Sc4SbS3 in P63/mmc, Mn substituting for Sb, 1 in 6 by r2SCAN meta-GGA -> D(E) averaged from about 0.4 eV below to about 0.4 eV above E$_{F}$ 0.490 states/eV per atom, spin polarization ratio near the Fermi energy -1.60 %, net spin magnetic moment per cell 4.332 Bohr magnetons, maximum spin magnetic moment on a single atom 4.486 Bohr magnetons
MgCd$_{2}$ZnTe$_{4}$ in Pmm2, No. 25, neutral Mg-site vacancy, 32 atoms per supercell by vdW-DF2 (remark: doubtful: the moment doesn't fit the electron count, so bands are partly filled on this k-mesh) -> calculated largest energy gap near the Fermi level 1.020 eV, calculated occupied-unoccupied gap 0.000 eV
Mg$_{6}$In$_{2}$N in Fm$\bar{3}$m, No. 225, neutral In-on-N antisite, 72-atom supercell, elemental reference states by TM (remark: doubtful: it includes the strain energy of another functional's geometry) -> formation energy E$_{f}$ 3.52 eV
MgCd5Y3Ag3 in Imm2 by r2SCAN meta-GGA -> density 7.522 g/cm3, nearest-neighbor distance averaged over all atoms 3.000 Å, a-axis length 4.964 Å, cell length b 14.92 Å, lattice constant c 7.015 Å, Mg–neighbour distance averaged over the 8 closest atoms 3.060 Å
MgGa$_{2}$S$_{2}$Te$_{2}$ in P1, No. 1 by r2SCAN meta-GGA -> Debye characteristic temperature from elastic data 236.1 K
Ti$_{2}$Se$_{3}$ in P2$_{1}$/m, No. 11 by r2SCAN meta-GGA (remark: doubtful: the average over energy may be far from the value at the Fermi level itself, and can even change the other way) -> D(E) averaged from about 0.4 eV below to about 0.4 eV above E$_{F}$ 0.627 states/eV per atom
Pb$_{2}$Ca$_{2}$SbBiS in I4mm, No. 107 by DFT-LDA -> ΔE$_{f}$ -0.68 eV/atom
(110) B2 CaPd surface, 14.7 Å thick layer by r²SCAN+D3(BJ)-ATM -> workfunction 3.10 eV
(010) InAl$_{4}$As$_{3}$Sb$_{2}$ surface in Imm2, No. 44, 8.4 Å thick layer by GGA-PBEsol -> ionisation energy 4.92 eV
YScPd$_{2}$, (110) film, thickness ~7 Å, Cu replacing the outermost Pd atoms by WC -> calculated energy band gap 0.00 eV
(110) TaNiAl$_{2}$ surface in P4/mmm, No. 123, 8.0 Å thick layer by vdW-DF-C09 (remark: doubtful: it includes the strain energy of another functional's geometry) -> γ$_{surf}$ 2.32 J m⁻²
Sc$_{2}$GeSe in R$\bar{3}$m, No. 166, neutral Se-site vacancy, 28 atoms per supercell by DFT-LDA -> D(E) averaged from about 0.4 eV below to about 0.4 eV above E$_{F}$ 0.386 states/eV per atom
IrSn$_{2}$ in Fm$\bar{3}$m, No. 225, substitutional W on the Sn site, 1/16 substitution by r2SCAN meta-GGA -> a-axis length 6.341 Å, average distance from the impurity site to the 4 nearest atoms 2.565 Å, lattice volume change on a per-atom basis -0.971 %
(11$\bar{2}$0) Al$_{2}$AsSb surface in P3m1, No. 156, 10.4 Å thick layer by GGA-PBEsol -> electron affinity 3.99 eV
Zr$_{2}$PdNiCu$_{2}$Ga$_{2}$ in P$\bar{4}$m2, No. 115, neutral Zr-site vacancy, 32-atom supercell, elemental reference states by GGA-PBEsol -> formation energy E$_{f}$ 0.87 eV
tetragonal WO$_{3}$ in P4/nmm, No. 129, substitutional Au on the W site, 1/8 substitution by GGA-PBEsol (remark: doubtful: two programs disagree under PBEsol) -> ΔE$_{sub}$ 11.81 eV
Ti$_{3}$O$_{4}$ in I4/mmm, No. 139, substitutional F on the O site (4-fold site), 1/20 substitution by r2SCAN meta-GGA -> ΔE$_{sub}$ 0.79 eV
Si$_{6}$C$_{5}$Ge in P$\bar{4}$m2, No. 115, neutral C-site vacancy (site 2 of 3), 48-atom supercell, elemental reference states by r2SCAN meta-GGA (remark: doubtful: it includes the strain energy of another functional's geometry) -> formation energy E$_{f}$ 0.37 eV
(110) Hf$_{2}$TaAu surface in P4/mmm, No. 123, 4.7 Å thick layer by SG4 -> workfunction 3.96 eV
AgCu$_{3}$Al$_{2}$ in P3m1, No. 156, neutral Ag-site vacancy, 54 atoms per supercell by DFT-LDA -> D(E) averaged from about 0.4 eV below to about 0.4 eV above E$_{F}$ 0.300 states/eV per atom
Fe$_{2}$Co$_{2}$Ge, (0001) film, slab thickness of about 12 Å, indexed in the ordered cell, Fe atoms nearest the surface replaced with Mn by PBEsol+DMFT -> largest long-lived d-shell local moment in the paramagnetic state 3.775 Bohr magnetons, highest instantaneous on-site magnetic moment of the d electrons 3.878 Bohr magnetons
Ba$_{2}$SrCaS$_{4}$ in Cmmm, No. 65 by GAM (remark: doubtful) -> conduction-band effective mass 0.48 mₑ
TaRh in P4/nmm, No. 129, substitutional Hf on the Ta site, 1/16 substitution by r2SCAN meta-GGA -> a-axis length 3.265 Å, lattice constant c 6.045 Å, average distance from the impurity site to the 14 nearest atoms 2.982 Å, lattice volume change on a per-atom basis 0.543 %
(110) Sr$_{3}$Zn$_{2}$Sn$_{4}$ surface in C2/m, No. 12, 8.7 Å thick layer by HISS -> D(E) averaged from about 0.2 eV below to about 0.2 eV above E$_{F}$ 0.364 states/eV per atom
Cd$_{7}$SSe$_{2}$Te$_{4}$ in Cm, No. 8 by DFT-LDA -> calculated largest energy gap near the Fermi level 0.224 eV, calculated occupied-unoccupied gap 0.224 eV
CoNi$_{2}$Al$_{4}$ in C2/m, No. 12 by WC -> D(E) averaged from about 0.2 eV below to about 0.2 eV above E$_{F}$ 0.360 states/eV per atom
L12 FePd$_{3}$ by SevenNet-l3i5 (machine-learned potential) -> mean atomic volume 14.8 Å³/atom
Nb$_{2}$RhCo$_{2}$ in P4/mbm, No. 127 by r2SCAN meta-GGA -> mean atomic volume 13.9 Å³/atom
GaAlB$_{2}$P$_{4}$ in Cm, No. 8 by r²SCAN0 -> calculated largest energy gap near the Fermi level 2.156 eV, calculated occupied-unoccupied gap 2.156 eV
Hg2Zn2Se3Te in R3m by HSE06 hybrid DFT -> calculated occupied-unoccupied gap 0.061 eV
Ba2ScPd4Sb3 in P-4m2 by PET-OMAD-S (machine-learned potential) -> C44 19.84 GPa, isotropic Poisson ratio (VRH) 0.357
Heusler DyPd2Sn, substitutional Ga impurity at the Sn site, 1-in-8 replacement by GGA-PBEsol (remark: doubtful: the run may have ended in a false, metastable or unconverged electronic or spin state) -> ΔE$_{sub}$ 0.42 eV